Calculated properties

## Ba4MgCuGe4O14 [P-4]
HSE06 results
remark: doubtful: it includes the strain energy of another functional's geometry
energy of mixing from Ba2CuGe2O7 and Ba2MgGe2O7 in the P-421m structure: 0.553 meV/atom